formula; symmetry; functional; result
cesium potassium oxide CsK2O; P-1; r²SCAN+rVV10; "occupied Cs 5p band center relative to the valence band maximum -9.96 eV; occupied K 3p band center relative to the valence band maximum -15.01 eV; occupied O 2p band center relative to the valence band maximum -1.66 eV"
CeHBrCl; P6_3mc; r²SCAN+rVV10; "occupied Br 4p band center relative to the valence band maximum -3.64 eV; chlorine 3p occupation number per atom 5.3; occupied Cl 3p band center relative to the valence band maximum -4.41 eV"
rubidium indium sulfide Rb6InS4; P6_3mc; r²SCAN+rVV10; occupied S 3p band center relative to the valence band maximum -3.69 eV
Li2UNpN4; I-4m2; DFT-r2SCAN; "occupied Np 5f band center relative to the valence band maximum -0.99 eV; occupied N 2p band center relative to the valence band maximum -3.07 eV"